Crystal	Case	Theory	Remark	C 1s XPS binding energy referred to the vacuum level of the surface before adsorption and calibrated to a single measured peak [eV]
amorphous SiO₂ surface with OH at an areal density of 4.1 nm⁻²	C atom (in C6H16NSi; bonded to 3 H and C; one of 4 alike) of reacted SiH3(NiPr2) (split into C6H16NSi (on O) and H (on Si)), adsorbate coverage of 0.69 per nm²	r²SCAN ΔSCF on r²SCAN+rVV10 geometries	its lab check passed, but had no case like this; one small patch, and a learned potential made the glass; the surface is metastable, as it has a lower form; other products may be lower	290.14